Calculated properties

When TaTiSi2As2 in P4mm (on the lattice of TaVSi2As2) is calculated with WC, the DOS within ~0.2 eV of E_F is 0.266 states/eV per atom.